Computed values

[r²SCAN+rVV10] bilayer of MoSiGeN4 (N-Si-N-Mo-N-Ge-N from the bottom) on MoSiGeN4 (N-Ge-N-Mo-N-Si-N from the bottom) in AbBcBbA BaAcAaB stacking, stacking notation starts at the bottom, capitals mark anions (remark: not checked against measurements): interlayer spacing d (between the facing atomic planes) = 2.864 Å, wavenumber of the rigid-layer shear mode = 24.9 cm-1, interlayer breathing mode frequency in the rigid-layer approximation = 33.2 cm-1